Simulation summary

A $\mathrm{Pb_{Al}}$ center (next to 6 Al, 3 Hf and 3 Nb) in Hf$_{3}$NbAl$_{2}$C$_{2}$ (hafnium niobium aluminum carbide) [P3m1] (1 of 8 replaced) was studied in HSE, where its substitution energy equals 0.36 eV.
A $\mathrm{Re_{Co}}$ center in Co$_{3}$Si (cobalt silicide) [P6$_{3}$/mmc] (1 of 18 replaced) was studied in mBEEF (remark: doubtful: it includes the strain energy of another functional's geometry), where its substitution energy equals 0.70 eV.
Sn substituting for Al (next to 4 N) in Al5N4As [Cm] (1 in 15) was studied in LDA (remark: doubtful: it includes the strain energy of another functional's geometry), where its substitution energy equals 4.27 eV.
P substituting for O in ScOF [Pnma] (1 in 16) was studied in MACE-MPA-0+D3(BJ) (machine-learned potential), where its substitution energy equals 8.79 eV.